Simulation summary

r2SCAN-L run on β-MoB2 (R-3m) finished: density of states within about 0.4 eV of the Fermi energy = 0.302 states/eV per atom
r2SCAN run on Ca3ScAu4 (P4/mmm, tetragonal) finished: density of states within about 0.4 eV of the Fermi energy = 0.610 states/eV per atom
r2SCAN+SOC run on La2Ir5B4 (Fmmm, orthorhombic), neutral boron vacancy defect, simulation box of 33 atoms finished: density of states within about 0.4 eV of the Fermi energy = 0.206 states/eV per atom
r2SCAN run on ScZr3Ru4 (R-3m, rhombohedral) finished: density of states within about 0.4 eV of the Fermi energy = 0.287 states/eV per atom
r2SCAN+rVV10 run on Zr2MnIr2CuAl2 (P-4m2, tetragonal), platinum on the iridium site (site 1 of 2), 1-in-8 replacement finished: density of states within about 0.4 eV of the Fermi energy = 0.405 states/eV per atom
vdW-DF run on SrRuO3 (I4/mcm), In substituting for Sr, 1 in 8 finished: density of states within about 0.4 eV of the Fermi energy = 0.565 states/eV per atom, degree of spin polarisation around EF = -21.97 %, net spin magnetisation per cell = 12.97 Bohr magnetons, maximum site-projected spin moment = 1.089 Bohr magnetons
HISS run on Ti4Co7Ge6 (Im-3m, cubic) finished: density of states within about 0.4 eV of the Fermi energy = 0.623 states/eV per atom
r2SCAN+D3(BJ)-ATM run on SrAgSi (P63/mmc, hexagonal), gallium on the silicon site, 1-in-8 replacement finished: density of states within about 0.4 eV of the Fermi energy = 0.677 states/eV per atom
HSE03 run on Co9B2Si4 (I-42m, tetragonal), neutral cobalt vacancy defect (4-fold site), simulation box of 30 atoms finished: density of states within about 0.4 eV of the Fermi energy = 0.241 states/eV per atom, degree of spin polarisation around EF = -10.45 %, net spin magnetisation per cell = 16.72 Bohr magnetons, maximum site-projected spin moment = 1.470 Bohr magnetons
r2SCAN run on Zr2Pt3PdSi4 (P-4m2), neutral Zr interstitial, 40-atom cell finished: density of states within about 0.4 eV of the Fermi energy = 0.397 states/eV per atom
HSE06 run on Hf2Zr4FeSn2 (Amm2) finished: density of states within about 0.4 eV of the Fermi energy = 0.659 states/eV per atom, E_mix (ref. Zr6FeSn2 and Hf6FeSn2, both P-62m) = 19.60 meV/atom
rVV10 run on PdNi4AlP (P4/mmm) finished: density of states within about 0.4 eV of the Fermi energy = 0.303 states/eV per atom